At the HISS level, chromium aluminum fluoride (CrAlF$_{6}$) (Fm$\bar{3}$m) shows a magnetization M of 0.38 Bohr magnetons per atom. At the PBEsol+SOC level, B2 CoFe (Pm$\bar{3}$m) (-0.8% uniaxial strain along [001]) shows a magnetization M of 2.23 Bohr magnetons per atom. In the lab, unstrained CoFe (Pm-3m) shows a saturation moment per atom of 2.5 μB (0 K). According to AM05, full-Heusler TiCo$_{2}$Ga has a magnetization M of 0.23 Bohr magnetons per atom. As measured, it has a saturation moment per atom of 0.205 μB (L2_1). At the DFT (r2SCAN) level, intermetallic Ni$_{4}$Pt$_{4}$Cu (I4/mmm) shows a magnetization M of 0.52 Bohr magnetons per atom. According to DFT (r2SCAN), nickel indium oxide (Ni$_{6}$InO$_{8}$) (Fm$\bar{3}$m) has a magnetization M of 0.07 Bohr magnetons per atom. According to PBEsol+SOC, NiO (nickel monoxide) (R3m) has a magnetization M of 0.89 Bohr magnetons per atom. According to AM05, lanthanum iron germanide (LaFe$_{2}$Ge) (P6$_{3}$/mmc) has a magnetization M of 0.62 Bohr magnetons per atom. According to DFT (r2SCAN), intermetallic Fe$_{5}$PtCoNi$_{3}$ (P4mm) (-1.6% biaxial strain in the (001) plane) has a magnetization M of 1.87 Bohr magnetons per atom.